Crystal & Space group & Method & Density of states within about 0.4 eV of the Fermi energy [states/eV per atom] \\
\hline
YRuBi & F-43m, no. 216 & DFT (PBE) & 1.142 \\